TiGa2Ge in I4/mmm
functional: r²SCAN
magnetic moment: 0.00 μB/atom

Sn2TiO4 in P4_2/mbc, No. 135
functional: r²SCAN
magnetic moment: 0.00 μB/atom

ZnCN2 (zinc carbodiimide) in C2/c, No. 15
functional: r²SCAN
magnetic moment: 0.00 μB/atom

InAuY2 in Fm-3m, No. 225
functional: r²SCAN
magnetic moment: 0.00 μB/atom

TlPbI3 (thallium lead triiodide) in Cmcm, No. 63
functional: r²SCAN+rVV10
magnetic moment: 0.00 μB/atom

NiLiKF6 in F-43m, No. 216
functional: r²SCAN+U
magnetic moment: 0.00 μB/atom

Bi2HgNa4 in R-3m, No. 166
functional: optB88-vdW
magnetic moment: 0.00 μB/atom

AgZnIn4 in I422
functional: r²SCAN
magnetic moment: 0.00 μB/atom

Ba3AgS3Cl in R3m
functional: r²SCAN
magnetic moment: 0.00 μB/atom

ThB2C2 in I4/mcm, No. 140
functional: r²SCAN
magnetic moment: 0.00 μB/atom

Ta2ScC3 in P-3m1, No. 164
functional: r²SCAN
magnetic moment: 0.00 μB/atom

PbNb2O6 (lead niobate) in P-31m, No. 162
functional: r²SCAN
magnetic moment: 0.00 μB/atom